Relaxed structures from a DFT study of V on Mo's site at the ⟨100⟩ edge dislocation in Mo (Im-3m)

They can include metastable forms and reference structures, such as a clean host or a free molecule. Learned potentials proposed many of the starting structures, and made any amorphous part.

The defect in the dipole's cell (Mo587V), relaxed in PBEsol with the first 380 atoms held:
588
Lattice="33.1361 0 0 0.0801 30.9729 2.2131 0 0 8.8525" pbc="T T T"
Mo 2.434 0.115 2.214
Mo 15.677 0.063 2.215
Mo 5.752 0.269 2.214
Mo 12.323 0.321 2.215
Mo 9.05 0.395 2.215
Mo 23.997 1.814 2.214
Mo 20.755 1.873 2.214
Mo 27.247 1.895 2.215
Mo 30.522 2.029 2.214
Mo 17.471 2.063 2.214
Mo 0.67 2.172 2.214
Mo 3.99 2.324 2.214
Mo 14.122 2.3 2.215
Mo 7.349 2.524 2.214
Mo 10.694 2.629 2.215
Mo 22.416 4.029 2.215
Mo 25.617 4.036 2.215
Mo 19.206 4.133 2.215
Mo 28.83 4.128 2.214
Mo 15.973 4.303 2.215
Mo 32.056 4.253 2.214
Mo 2.166 4.386 2.214
Mo 5.458 4.538 2.214
Mo 12.685 4.525 2.216
Mo 8.857 4.796 2.215
Mo 24.039 6.228 2.215
Mo 20.884 6.273 2.215
Mo 27.196 6.273 2.215
Mo 17.724 6.394 2.215
Mo 30.359 6.372 2.214
Mo 0.39 6.494 2.215
Mo 3.573 6.622 2.215
Mo 11.289 6.626 2.218
Mo 14.548 6.554 2.215
Mo 6.757 6.777 2.215
Mo 19.416 8.543 2.215
Mo 22.511 8.459 2.215
Mo 25.614 8.457 2.215
Mo 28.721 8.528 2.214
Mo 31.82 8.642 2.214
Mo 16.344 8.687 2.215
Mo 1.76 8.773 2.214
Mo 13.34 8.846 2.216
Mo 4.787 8.926 2.214
Mo 7.712 9.121 2.216
Mo 10.466 9.086 2.216
Mo 21.018 10.728 2.215
Mo 24.078 10.677 2.214
Mo 27.144 10.715 2.214
Mo 30.202 10.817 2.214
Mo 17.98 10.856 2.215
Mo 0.104 10.951 2.214
Mo 14.979 11.032 2.215
Mo 3.113 11.105 2.214
Mo 12.019 11.245 2.215
Mo 6.087 11.284 2.215
Mo 9.059 11.44 2.216
Mo 31.664 13.139 2.214
Mo 16.539 13.212 2.215
Mo 1.531 13.295 2.214
Mo 13.554 13.409 2.215
Mo 4.524 13.46 2.214
Mo 7.526 13.598 2.215
Mo 10.556 13.59 2.215
Mo 33.128 15.487 2.214
Mo 2.993 15.645 2.214
Mo 6.005 15.781 2.215
Mo 9.036 15.83 2.215
Mo 12.066 15.757 2.214
Mo 1.456 17.835 2.215
Mo 13.58 17.935 2.214
Mo 4.477 17.969 2.215
Mo 10.555 18.044 2.214
Mo 7.514 18.054 2.215
Mo 2.918 20.157 2.215
Mo 12.102 20.246 2.214
Mo 5.977 20.26 2.215
Mo 9.043 20.297 2.214
Mo 4.4 22.446 2.214
Mo 7.506 22.517 2.214
Mo 10.61 22.515 2.213
Mo 2.761 24.602 2.214
Mo 5.925 24.702 2.214
Mo 9.081 24.747 2.214
Mo 12.236 24.702 2.214
Mo 1.064 26.721 2.214
Mo 4.29 26.847 2.214
Mo 13.915 26.841 2.214
Mo 7.504 26.938 2.214
Mo 10.705 26.945 2.214
Mo 32.45 28.802 2.214
Mo 2.599 28.945 2.214
Mo 15.65 28.911 2.214
Mo 5.874 29.08 2.214
Mo 12.366 29.101 2.214
Mo 9.124 29.161 2.214
Mo 17.444 30.911 2.214
Mo 30.687 30.859 2.214
Mo 0.778 0.038 4.427
Mo 4.091 0.192 4.427
Mo 13.983 0.196 4.428
Mo 7.407 0.346 4.428
Mo 10.68 0.395 4.428
Mo 22.375 1.824 4.427
Mo 25.617 1.842 4.427
Mo 19.115 1.961 4.427
Mo 28.881 1.958 4.428
Mo 32.161 2.1 4.427
Mo 2.322 2.247 4.427
Mo 15.801 2.174 4.428
Mo 5.661 2.414 4.427
Mo 12.339 2.514 4.428
Mo 9 2.595 4.428
Mo 24.013 4.018 4.428
Mo 20.811 4.069 4.428
Mo 27.222 4.077 4.428
Mo 17.583 4.215 4.428
Mo 30.44 4.188 4.428
Mo 0.538 4.319 4.428
Mo 14.342 4.405 4.428
Mo 3.791 4.456 4.427
Mo 7.144 4.661 4.428
Mo 10.455 4.899 4.429
Mo 22.459 6.238 4.428
Mo 25.615 6.241 4.428
Mo 19.301 6.326 4.428
Mo 28.774 6.317 4.427
Mo 31.938 6.432 4.428
Mo 16.128 6.475 4.428
Mo 1.97 6.557 4.427
Mo 12.932 6.615 4.43
Mo 5.148 6.69 4.428
Mo 8.415 6.878 4.427
Mo 24.06 8.447 4.428
Mo 20.96 8.493 4.428
Mo 27.167 8.486 4.428
Mo 17.872 8.609 4.428
Mo 30.271 8.582 4.427
Mo 0.225 8.705 4.427
Mo 3.281 8.844 4.428
Mo 14.824 8.769 4.429
Mo 11.86 8.926 4.429
Mo 6.259 9.002 4.428
Mo 9.098 9.301 4.43
Mo 22.546 10.692 4.428
Mo 25.611 10.685 4.427
Mo 19.496 10.786 4.428
Mo 28.675 10.76 4.427
Mo 16.474 10.94 4.428
Mo 31.725 10.88 4.427
Mo 1.613 11.026 4.427
Mo 13.495 11.123 4.428
Mo 4.602 11.191 4.428
Mo 7.555 11.398 4.428
Mo 10.557 11.389 4.429
Mo 0.031 13.216 4.427
Mo 15.046 13.31 4.428
Mo 3.028 13.378 4.427
Mo 6.022 13.54 4.428
Mo 12.062 13.508 4.428
Mo 9.043 13.622 4.428
Mo 1.492 15.567 4.427
Mo 4.498 15.715 4.428
Mo 13.567 15.676 4.427
Mo 7.518 15.821 4.428
Mo 10.553 15.811 4.428
Mo 2.965 17.906 4.428
Mo 5.994 18.022 4.428
Mo 12.071 18.002 4.427
Mo 9.035 18.062 4.428
Mo 4.446 20.214 4.428
Mo 7.51 20.289 4.427
Mo 10.575 20.283 4.427
Mo 2.85 22.392 4.428
Mo 5.954 22.488 4.427
Mo 9.06 22.527 4.427
Mo 12.161 22.481 4.427
Mo 4.346 24.657 4.427
Mo 7.506 24.734 4.427
Mo 10.661 24.736 4.427
Mo 2.68 26.786 4.427
Mo 5.898 26.898 4.427
Mo 12.31 26.905 4.427
Mo 9.107 26.956 4.427
Mo 0.96 28.874 4.427
Mo 4.24 29.016 4.427
Mo 14.005 29.014 4.428
Mo 7.503 29.132 4.427
Mo 10.745 29.151 4.428
Mo 32.342 30.936 4.427
Mo 2.434 0.115 6.641
Mo 15.677 0.063 6.641
Mo 5.753 0.269 6.64
Mo 12.323 0.321 6.641
Mo 9.05 0.395 6.641
Mo 23.997 1.814 6.641
Mo 20.755 1.873 6.64
Mo 27.247 1.895 6.641
Mo 30.522 2.029 6.641
Mo 17.471 2.063 6.641
Mo 0.67 2.172 6.641
Mo 3.99 2.324 6.64
Mo 14.122 2.3 6.641
Mo 7.349 2.524 6.641
Mo 10.694 2.629 6.641
Mo 22.416 4.029 6.641
Mo 25.617 4.036 6.641
Mo 19.206 4.133 6.641
Mo 28.83 4.128 6.641
Mo 15.973 4.303 6.641
Mo 32.056 4.253 6.641
Mo 2.166 4.386 6.641
Mo 5.458 4.538 6.64
Mo 12.685 4.525 6.642
Mo 8.857 4.797 6.641
Mo 24.039 6.228 6.641
Mo 20.884 6.273 6.641
Mo 27.196 6.273 6.641
Mo 17.724 6.394 6.641
Mo 30.359 6.372 6.64
Mo 0.39 6.494 6.641
Mo 3.573 6.622 6.641
Mo 11.289 6.626 6.643
Mo 14.548 6.554 6.642
Mo 6.757 6.777 6.641
Mo 19.416 8.543 6.641
Mo 22.511 8.459 6.641
Mo 25.614 8.457 6.641
Mo 28.721 8.528 6.641
Mo 31.82 8.642 6.64
Mo 16.344 8.687 6.642
Mo 1.76 8.773 6.64
Mo 13.34 8.846 6.643
Mo 4.787 8.926 6.641
Mo 7.712 9.121 6.642
Mo 10.466 9.086 6.643
Mo 21.018 10.728 6.641
Mo 24.078 10.677 6.641
Mo 27.144 10.715 6.64
Mo 30.202 10.817 6.64
Mo 17.98 10.856 6.641
Mo 0.104 10.951 6.64
Mo 14.979 11.032 6.641
Mo 3.113 11.105 6.64
Mo 12.019 11.245 6.641
Mo 6.087 11.284 6.641
Mo 9.059 11.44 6.642
Mo 31.664 13.139 6.64
Mo 16.539 13.212 6.641
Mo 1.531 13.295 6.64
Mo 13.554 13.409 6.641
Mo 4.524 13.46 6.64
Mo 7.526 13.598 6.641
Mo 10.556 13.59 6.641
Mo 33.128 15.487 6.64
Mo 2.993 15.645 6.641
Mo 6.005 15.781 6.641
Mo 9.036 15.83 6.641
Mo 12.066 15.757 6.641
Mo 1.456 17.835 6.641
Mo 13.58 17.935 6.64
Mo 4.477 17.969 6.641
Mo 10.555 18.044 6.64
Mo 7.514 18.054 6.641
Mo 2.918 20.157 6.641
Mo 12.102 20.246 6.64
Mo 5.977 20.26 6.641
Mo 9.043 20.297 6.64
Mo 4.4 22.446 6.641
Mo 7.506 22.517 6.64
Mo 10.61 22.515 6.64
Mo 2.761 24.602 6.641
Mo 5.925 24.702 6.64
Mo 9.081 24.747 6.64
Mo 12.236 24.702 6.64
Mo 1.064 26.721 6.64
Mo 4.29 26.847 6.64
Mo 13.915 26.841 6.64
Mo 7.504 26.938 6.64
Mo 10.705 26.945 6.64
Mo 32.45 28.802 6.641
Mo 2.599 28.945 6.64
Mo 15.65 28.911 6.64
Mo 5.874 29.08 6.64
Mo 12.366 29.101 6.641
Mo 9.124 29.161 6.64
Mo 17.444 30.911 6.64
Mo 30.687 30.859 6.641
Mo 0.778 0.038 8.854
Mo 4.091 0.192 8.854
Mo 13.983 0.196 8.854
Mo 7.407 0.346 8.854
Mo 10.68 0.395 8.855
Mo 22.375 1.824 8.854
Mo 25.617 1.842 8.854
Mo 19.115 1.961 8.854
Mo 28.881 1.958 8.855
Mo 32.161 2.1 8.854
Mo 2.322 2.247 8.854
Mo 15.801 2.174 8.855
Mo 5.661 2.414 8.854
Mo 12.339 2.514 8.855
Mo 9 2.595 8.855
Mo 24.013 4.018 8.855
Mo 20.811 4.069 8.854
Mo 27.222 4.077 8.854
Mo 17.583 4.215 8.854
Mo 30.44 4.188 8.854
Mo 0.538 4.319 8.854
Mo 14.341 4.405 8.855
Mo 3.791 4.456 8.854
Mo 7.144 4.661 8.855
Mo 10.456 4.897 8.856
Mo 22.459 6.238 8.855
Mo 25.615 6.241 8.855
Mo 19.301 6.326 8.855
Mo 28.774 6.317 8.854
Mo 31.938 6.432 8.855
Mo 16.128 6.475 8.855
Mo 1.97 6.557 8.854
Mo 12.932 6.615 8.857
Mo 5.148 6.69 8.855
Mo 8.415 6.878 8.854
Mo 24.06 8.447 8.855
Mo 20.96 8.493 8.855
Mo 27.167 8.486 8.854
Mo 17.872 8.609 8.855
Mo 30.271 8.582 8.854
Mo 0.225 8.705 8.854
Mo 3.281 8.844 8.854
Mo 14.824 8.769 8.856
Mo 11.86 8.926 8.856
Mo 6.259 9.002 8.855
Mo 9.098 9.301 8.856
Mo 22.546 10.692 8.854
Mo 25.611 10.685 8.854
Mo 19.496 10.786 8.855
Mo 28.675 10.76 8.854
Mo 16.474 10.94 8.855
Mo 31.725 10.88 8.854
Mo 1.613 11.026 8.854
Mo 13.495 11.123 8.855
Mo 4.602 11.192 8.854
Mo 7.555 11.398 8.854
Mo 10.557 11.389 8.855
Mo 0.031 13.216 8.854
Mo 15.046 13.31 8.855
Mo 3.028 13.378 8.854
Mo 6.022 13.54 8.855
Mo 12.062 13.508 8.855
Mo 9.043 13.622 8.855
Mo 1.492 15.567 8.854
Mo 4.498 15.715 8.855
Mo 13.567 15.676 8.854
Mo 7.518 15.821 8.855
Mo 10.553 15.811 8.854
Mo 2.965 17.906 8.854
Mo 5.994 18.022 8.855
Mo 12.071 18.002 8.854
Mo 9.035 18.062 8.854
Mo 4.446 20.214 8.854
Mo 7.51 20.289 8.854
Mo 10.575 20.283 8.854
Mo 2.85 22.392 8.854
Mo 5.954 22.488 8.854
Mo 9.06 22.527 8.854
Mo 12.161 22.481 8.854
Mo 4.346 24.657 8.854
Mo 7.506 24.734 8.854
Mo 10.661 24.736 8.853
Mo 2.68 26.786 8.854
Mo 5.898 26.898 8.854
Mo 12.31 26.905 8.854
Mo 9.107 26.956 8.854
Mo 0.96 28.874 8.854
Mo 4.24 29.016 8.854
Mo 14.005 29.014 8.854
Mo 7.503 29.132 8.854
Mo 10.745 29.151 8.854
Mo 32.342 30.936 8.854
Mo 22.565 12.931 2.214
Mo 25.606 12.921 2.214
Mo 19.54 13.043 2.215
Mo 28.644 13.005 2.214
Mo 24.084 15.145 2.213
Mo 21.056 15.224 2.214
Mo 27.115 15.194 2.213
Mo 30.127 15.33 2.214
Mo 18.056 15.397 2.214
Mo 15.067 15.585 2.214
Mo 22.566 17.389 2.213
Mo 25.594 17.373 2.215
Mo 28.596 17.514 2.214
Mo 19.572 17.576 2.212
Mo 31.589 17.68 2.214
Mo 16.585 17.767 2.214
Mo 24.064 19.535 2.209
Mo 21.114 19.749 2.213
Mo 27.035 19.687 2.215
Mo 18.151 19.949 2.214
Mo 30.006 19.871 2.215
Mo 33.016 20.024 2.215
Mo 15.146 20.12 2.214
Mo 25.402 21.834 2.185
Mo 22.694 21.913 2.167
Mo 28.326 22.048 2.211
Mo 19.804 22.136 2.208
Mo 31.356 22.201 2.214
Mo 1.299 22.333 2.215
Mo 16.786 22.288 2.212
Mo 13.708 22.431 2.214
Mo 26.347 24.184 2.211
Mo 18.577 24.421 2.214
Mo 21.835 24.363 2.205
Mo 29.539 24.35 2.214
Mo 32.726 24.48 2.214
Mo 15.399 24.578 2.214
Mo 24.266 26.164 2.208
Mo 27.648 26.427 2.211
Mo 20.43 26.456 2.213
Mo 30.95 26.586 2.214
Mo 17.147 26.67 2.214
Mo 22.427 28.343 2.213
Mo 25.767 28.442 2.211
Mo 29.124 28.645 2.214
Mo 18.995 28.676 2.214
Mo 24.071 30.578 2.214
Mo 20.797 30.654 2.214
Mo 27.367 30.703 2.214
Mo 24.085 12.912 4.427
Mo 21.049 12.975 4.428
Mo 27.127 12.953 4.427
Mo 18.036 13.121 4.428
Mo 30.156 13.068 4.427
Mo 22.567 15.166 4.427
Mo 25.602 15.153 4.427
Mo 19.555 15.305 4.427
Mo 28.622 15.258 4.427
Mo 31.628 15.408 4.428
Mo 16.562 15.49 4.428
Mo 24.078 17.352 4.427
Mo 27.098 17.433 4.427
Mo 21.062 17.476 4.427
Mo 30.092 17.597 4.428
Mo 18.08 17.671 4.427
Mo 33.089 17.759 4.428
Mo 15.087 17.858 4.427
Mo 22.568 19.591 4.426
Mo 25.567 19.57 4.428
Mo 28.518 19.784 4.428
Mo 19.637 19.863 4.426
Mo 31.507 19.95 4.428
Mo 16.654 20.038 4.427
Mo 1.395 20.094 4.428
Mo 13.627 20.189 4.427
Mo 24.026 21.662 4.426
Mo 26.848 21.97 4.427
Mo 21.292 22.063 4.425
Mo 29.83 22.13 4.428
Mo 18.317 22.208 4.426
Mo 32.891 22.27 4.428
Mo 15.257 22.365 4.427
Mo 24.695 24.083 4.428
Mo 27.96 24.28 4.427
Mo 20.195 24.363 4.425
Mo 31.143 24.416 4.428
Mo 1.18 24.542 4.427
Mo 16.997 24.497 4.427
Mo 13.821 24.647 4.427
Mo 22.666 26.075 4.426
Mo 25.97 26.305 4.427
Mo 29.32 26.514 4.428
Mo 18.777 26.57 4.427
Mo 32.579 26.654 4.427
Mo 15.537 26.759 4.427
Mo 24.12 28.373 4.427
Mo 20.78 28.462 4.426
Mo 27.455 28.555 4.428
Mo 30.794 28.725 4.428
Mo 17.318 28.801 4.427
Mo 22.441 30.577 4.427
Mo 25.713 30.624 4.427
Mo 19.138 30.779 4.427
Mo 29.028 30.78 4.428
Mo 22.565 12.931 6.641
Mo 25.606 12.921 6.64
Mo 19.54 13.043 6.641
Mo 28.644 13.005 6.64
Mo 24.083 15.145 6.641
Mo 21.056 15.223 6.641
Mo 27.115 15.194 6.64
Mo 30.127 15.33 6.641
Mo 18.056 15.397 6.641
Mo 15.067 15.585 6.64
Mo 22.566 17.389 6.64
Mo 25.594 17.373 6.64
Mo 28.596 17.514 6.642
Mo 19.572 17.576 6.641
Mo 31.589 17.68 6.641
Mo 16.585 17.767 6.64
Mo 24.064 19.535 6.643
Mo 21.114 19.749 6.64
Mo 27.035 19.687 6.639
Mo 18.151 19.949 6.64
Mo 30.006 19.87 6.641
Mo 33.016 20.024 6.641
Mo 15.145 20.12 6.64
Mo 28.326 22.048 6.645
Mo 19.804 22.136 6.643
Mo 31.356 22.201 6.642
Mo 1.299 22.333 6.64
Mo 16.787 22.288 6.641
Mo 13.708 22.431 6.64
Mo 26.346 24.184 6.644
Mo 18.577 24.421 6.638
Mo 21.835 24.364 6.643
Mo 29.539 24.35 6.64
Mo 32.726 24.48 6.64
Mo 15.399 24.578 6.64
Mo 24.266 26.164 6.646
Mo 27.648 26.427 6.644
Mo 20.43 26.456 6.638
Mo 30.95 26.586 6.641
Mo 17.147 26.67 6.64
Mo 22.427 28.343 6.641
Mo 25.767 28.442 6.643
Mo 29.124 28.645 6.642
Mo 18.995 28.676 6.64
Mo 24.071 30.578 6.64
Mo 20.797 30.654 6.64
Mo 27.367 30.702 6.641
Mo 25.401 21.834 6.669
Mo 22.693 21.912 6.683
Mo 24.085 12.913 8.853
Mo 21.049 12.975 8.854
Mo 27.127 12.953 8.853
Mo 18.037 13.121 8.854
Mo 30.156 13.068 8.853
Mo 22.567 15.167 8.853
Mo 25.603 15.153 8.853
Mo 19.555 15.305 8.854
Mo 28.623 15.258 8.853
Mo 31.629 15.407 8.854
Mo 16.562 15.49 8.854
Mo 24.077 17.354 8.853
Mo 27.095 17.439 8.853
Mo 21.067 17.482 8.853
Mo 30.091 17.597 8.854
Mo 18.081 17.672 8.853
Mo 33.088 17.759 8.854
Mo 15.088 17.858 8.853
Mo 22.579 19.615 8.852
Mo 25.56 19.581 8.854
Mo 28.519 19.782 8.854
Mo 19.64 19.865 8.853
Mo 31.507 19.949 8.854
Mo 16.655 20.037 8.853
Mo 1.396 20.094 8.854
Mo 13.628 20.189 8.853
V 24.041 21.598 8.852
Mo 26.839 21.968 8.853
Mo 21.31 22.084 8.852
Mo 29.834 22.13 8.854
Mo 18.314 22.209 8.852
Mo 32.893 22.27 8.854
Mo 15.254 22.365 8.853
Mo 24.661 23.992 8.854
Mo 27.959 24.278 8.853
Mo 20.185 24.37 8.851
Mo 31.143 24.416 8.854
Mo 1.18 24.542 8.853
Mo 16.994 24.499 8.853
Mo 13.821 24.647 8.853
Mo 22.654 26.076 8.852
Mo 25.932 26.279 8.853
Mo 29.317 26.513 8.854
Mo 18.774 26.572 8.853
Mo 32.579 26.654 8.853
Mo 15.537 26.759 8.854
Mo 24.118 28.375 8.853
Mo 20.781 28.463 8.853
Mo 27.449 28.55 8.854
Mo 30.794 28.725 8.854
Mo 17.317 28.801 8.853
Mo 22.441 30.578 8.853
Mo 25.712 30.623 8.854
Mo 19.137 30.779 8.853
Mo 29.026 30.779 8.854
